Computed values

| crystal | system | method | remark | result |
|---|---|---|---|---|
| W-site-doped 2H-WS<sub>2</sub> (P63/mmc) with an atomic ratio Ru/(W + Ru) of 4.17% (7.7×10²⁰ cm⁻³) | bulk layered material, dopants in the neutral charge state, periodically repeated, pristine-host r2SCAN+rVV10 cell, C2v (mm2) point symmetry at the dopant site, without SOC | LAK on r2SCAN+rVV10 geometries | not checked against measurements; another form is close in energy, and other methods may prefer it | shift of the fourth-lowest sublevel of the split conduction band minimum upon doping 0.034 eV; spectral weight of the fourth-lowest split conduction-band-edge level 20 %; shift on doping of the fifth-lowest level into which the conduction band edge splits 0.274 eV; spectral weight of the fifth-lowest level into which the conduction band edge splits 11 % |
| 4H-SiC (P63mc) with Mn on 6.25% of the Si sites (3.0×10²¹ cm⁻³) | periodic array of neutral dopants, site beside 4 C (quasi-cubic), at the undoped r2SCAN lattice, site symmetry 3m, no spin-orbit coupling | LAK on r2SCAN geometries | not checked against measurements; another form is close in energy, and other methods may prefer it; the conduction band edge is ill-defined | shift on doping of the fourth-lowest level into which the conduction band edge splits (minority spin) 1.083 eV; spectral weight of the fourth-lowest level into which the conduction band edge splits (minority spin) 8 % |
| 2H-MoTe2 (P63/mmc) with Hf on 4.17% of the Mo sites (5.4×10²⁰ cm⁻³) | bulk layered crystal, periodic array of neutral dopants, at the undoped r2SCAN+rVV10 lattice, site symmetry mm2, no spin-orbit coupling | TASK on r2SCAN+rVV10 geometries | not checked against measurements; another form is close in energy, and other methods may prefer it | shift on doping of the fourth-lowest level into which the conduction band edge splits (majority spin) 0.066 eV; spectral weight of the fourth-lowest level into which the conduction band edge splits (majority spin) 7 % |
| 4H-SiC:S (P63mc, [S] = 1.3×10²¹ cm⁻³, 2.78% of Si sites) | neutral periodic dopants at a hexagonal site (4 C neighbours), undoped r2SCAN lattice, m site symmetry, no spin-orbit | HSE06 on r2SCAN geometries | not checked against measurements; another form is close in energy, and other methods may prefer it | shift of the fourth-lowest sublevel of the split conduction band minimum upon doping 0.612 eV; spectral weight of the fourth-lowest split conduction-band-edge level 13 % |